Compound	Symmetry	Functional	Result
Mg3CaBa2	P4/mmm, tetragonal	DFT-r2SCAN	unscreened plasma frequency 3.68 eV; root-mean-square Fermi velocity 5.10 ×10⁵ m/s; ρλ 19.7 ×10⁻¹⁶ Ω m²; lowest plasma frequency ωp 3.33 eV; largest principal value of ωp 3.84 eV; electrical resistivity times electron mean free path (ρ·λ) for transport along the best axis 18.1 ×10⁻¹⁶ Ω m²
PuTlKBr6	P-31c, trigonal	r2SCAN+rVV10	distance to the convex hull 50 meV atom⁻¹; cohesive energy 3.29 eV/atom; crystallographic density Dx 4.71 g cm⁻³; heat of formation with spin-orbit effects included -1.518 eV/atom